| Formula | Symmetry | System | Functional | Remark | Result |
|---|---|---|---|---|---|
| wurtzite GaN | P63mc | Al on Ga's site next to Ge on Ga's site | HSE06 | - | Eb (energy cost of separating the pair) for Al_{Ga}⁰ + Ge_{Ga}⁺¹ ⇌ (Al_{Ga}–Ge_{Ga})⁺¹ -0.01 eV |
| HfO2 | Pca21 | Si on Hf's site next to Sr on Hf's site | HSE06 | - | Eb (energy cost of separating the pair) for EF = Ev + Eg/2 0.86 eV |
| MgO | - | B_{Mg}-Li_{Mg} associate | HSE06 | - | Eb (energy cost of separating the pair) for p-type limit, EF = Ev 0.86 eV; Eb (energy cost of separating the pair) for EF = Ev + Eg/2 1.01 eV; Eb (energy cost of separating the pair) for neutral defects 6.32 eV |
| quartz (SiO2) | P3_221 | C_{O}-F_{i} associate | HSE06 | C_O–F_i(+3) can rearrange into a lower defect; C_O–F_i(+3) may not be converged; C_O–F_i can rearrange into a lower defect; the host may rearrange around C_O–F_i(+3); F_i(+1) can rearrange into a lower defect; F_i can rearrange into a lower defect | Eb (energy cost of separating the pair) for p-type limit, EF = Ev 4.30 eV |
| 4H-SiC | P63mc | P on Si's site next to a vacancy of Si | HSE06 | P_Si–v_Si can rearrange into a lower defect; v_Si(-4) may not be converged; v_Si can rearrange into a lower defect | Eb (energy cost of separating the pair) for P_{Si}⁺¹ + Vac_{Si}⁻⁴ ⇌ (P_{Si}–Vac_{Si})⁻³ 2.01 eV |
| Si | - | Bi_{Si}-O_{i} associate | HSE06 | - | Eb (energy cost of separating the pair) for Bi_{Si}⁺¹ + O_{i}⁰ ⇌ (Bi_{Si}–O_{i})⁺¹ -0.05 eV |
| alpha-Al2O3 | - | Cl_{O}-Zn_{Al} associate | r2SCAN | - | Eb (energy cost of separating the pair) for Cl_{O}⁺¹ + Zn_{Al}⁺¹ ⇌ (Cl_{O}–Zn_{Al})⁺² 0.05 eV; Eb (energy cost of separating the pair) for Cl_{O}⁺¹ + Zn_{Al}⁰ ⇌ (Cl_{O}–Zn_{Al})⁺¹ 0.50 eV; Eb (energy cost of separating the pair) for Cl_{O}⁺¹ + Zn_{Al}⁻¹ ⇌ (Cl_{O}–Zn_{Al})⁰ 1.04 eV |
| CaF2 | Fm-3m | Y_{Ca}-F_{i} associate | PBE0 | the host may rearrange around Y_Ca–F_i(-2); the host may rearrange around Y_Ca(-1) | Eb (energy cost of separating the pair) for Y_{Ca}⁻¹ + F_{i}⁻¹ ⇌ (Y_{Ca}–F_{i})⁻² -0.17 eV |
| Ge | - | B_{Ge}-Ga_{Ge} associate | r2SCAN | - | Eb (energy cost of separating the pair) for B_{Ge}⁻¹ + Ga_{Ge}⁻¹ ⇌ (B_{Ge}–Ga_{Ge})⁻² -0.30 eV |
| β-Si3N4 | - | O_{N}-Vac_{N} associate | r2SCAN | the host may rearrange around O_N(0) | Eb (energy cost of separating the pair) for O_{N}⁰ + Vac_{N}⁻¹ ⇌ (O_{N}–Vac_{N})⁻¹ 1.55 eV |
| InGaZnO4 | P2/m | Al_{Ga}-Vac_{Zn} associate, long-range-ordered alloy | r2SCAN | the host may rearrange around Al_Ga–v_Zn(+1); a lower state of Al_Ga–v_Zn(+1) may be missing; Al_Ga–v_Zn can rearrange into a lower defect; the host may rearrange around v_Zn(+1); a lower state of v_Zn(+1) may be missing | Eb (energy cost of separating the pair) for Al_{Ga}⁰ + Vac_{Zn}⁺¹ ⇌ (Al_{Ga}–Vac_{Zn})⁺¹ 0.04 eV |
| monoclinic Ga2O3 | - | Ca_{Ga}-F_{O} associate | HSE06 | - | Eb (energy cost of separating the pair) for Fermi level at the host's own trapped hole's level 0.33 eV; Eb (energy cost of separating the pair) for EF = Ev + Eg/2 0.85 eV; Eb (energy cost of separating the pair) for n-type limit, EF = Ec 0.85 eV; Eb (energy cost of separating the pair) for neutral defects 4.27 eV |